Computed values

1. NaMnCl3 (R-3): r2SCAN+U magnetic moment per atom 0.0 μB per atom